Simulation summary

With r²SCAN+rVV10, we obtain for the short-circuited CoSi2/o-Hf0.5Zr0.5O2/CoSi2 heterostructure (polar Pca2_1 phase, Si-terminated electrodes, all layers (001)-oriented) (8 cation planes thick, ordered alloy, fluorite-type CoSi2 strained to fit the film, abrupt single-domain model, polarization counted from cubic fluorite, with 1/2 H added for each outermost cation at its top interface, polarized away from the top interface, at the interface that the polarization points toward) (remark: not checked against measurements; the electrode is strained by up to 5.1%) an areal density of contacts from the film's Zr to the electrode's Si of 15.1 per nm², a shortest length of contacts from the film's Zr to the electrode's Si of 2.82 Å and a mean length of contacts from the film's Zr to the electrode's Si of 2.93 Å.